Computed values

- W6 cluster on freestanding monolayer MoS2 with one in 16 top S atoms missing, unreacted with the surface: HSE06+D3(BJ)//r2SCAN+rVV10 (remark: the same calculation in r2SCAN+rVV10 missed its lab check; the flat form isn't level) energy of the heaped or upright form less the flat-lying form -0.98 eV
- molybdenum cluster (n = 5) on a bare MgO(100) substrate, unreacted with the surface: r2SCAN+rVV10 (remark: this method missed its lab check; the flat form isn't level) energy of the heaped or upright form less the flat-lying form -1.01 eV
- Cu_4 on ML 1T-HfS2, unreacted with the surface: PBEsol (remark: the same calculation in r2SCAN+rVV10 missed its lab check; the flat form isn't level) energy of the heaped or upright form less the flat-lying form -0.63 eV
- antimony cluster (n = 5) on a bare TiN(100) substrate, unreacted with the surface: RPBE (remark: the same calculation in r2SCAN+rVV10 missed its lab check) energy of the heaped or upright form less the flat-lying form 0.54 eV
- Cu_6 on Si(111) terminated with 1 ML CH3, counted as one CH3 per top Si atom, unreacted with the surface: r2SCAN+rVV10 (remark: this method missed its lab check) energy of the heaped or upright form less the flat-lying form -0.28 eV
- Ta6/Ru(0001), unreacted with the surface: RPBE (remark: the same calculation in r2SCAN+rVV10 missed its lab check; a larger cell may hold a lower, longer shape) energy of the heaped or upright form less the flat-lying form 1.22 eV
- Ag_4 on the (101) surface of α-cristobalite SiO2 bearing 4.9 F atoms per nm², unreacted with the surface: HSE06+D3(BJ)//r2SCAN+rVV10 (remark: the same calculation in r2SCAN+rVV10 missed its lab check) energy of the heaped or upright form less the flat-lying form 0.03 eV
- Ag_5 cluster on α-Al2O3(0001) hydroxylated with 15.3 bridging OH per nm², unreacted with the surface: r2SCAN+rVV10 (remark: this method missed its lab check; the flat form isn't level) energy of the heaped or upright form less the flat-lying form -0.32 eV
- supported Ag_6 cluster on a single layer of WSe2, unreacted with the surface: r2SCAN+rVV10 (remark: this method missed its lab check; the flat form isn't level) energy of the heaped or upright form less the flat-lying form -0.23 eV
- W3/Cu(100), unreacted with the surface: PBEsol (remark: the same calculation in r2SCAN+rVV10 missed its lab check) energy of the heaped or upright form less the flat-lying form 1.71 eV
- m-HfO2(-111)-supported Au_3 cluster (bare support), unreacted with the surface: rev-vdW-DF2 (remark: the same calculation in r2SCAN+rVV10 missed its lab check) energy of the heaped or upright form less the flat-lying form 0.02 eV
- a 6-atom Ti cluster on W(110), unreacted with the surface: RPBE (remark: the same calculation in r2SCAN+rVV10 missed its lab check) energy of the heaped or upright form less the flat-lying form 2.08 eV
- Mo5/Ag(111), unreacted with the surface: PBEsol (remark: the same calculation in r2SCAN+rVV10 missed its lab check; rests on an intact structure that is metastable against reacting with the surface) energy of the heaped or upright form less the flat-lying form -0.56 eV
- cluster of 6 Cu atoms on the clean (100) surface of distorted cubic TaN, unreacted with the surface: PBEsol (remark: the same calculation in r2SCAN+rVV10 missed its lab check; a soft, vacancy-free slab, unlike the real crystal; the flat form isn't level) energy of the heaped or upright form less the flat-lying form -0.13 eV
- Al_4/graphene, unreacted with the surface: PBEsol (remark: the same calculation in r2SCAN+rVV10 missed its lab check) energy of the heaped or upright form less the flat-lying form -0.06 eV
- Pt_2 cluster on the clean W-terminated WC(0001) surface, unreacted with the surface: r2SCAN+rVV10 (remark: this method missed its lab check) energy of the heaped or upright form less the flat-lying form 4.20 eV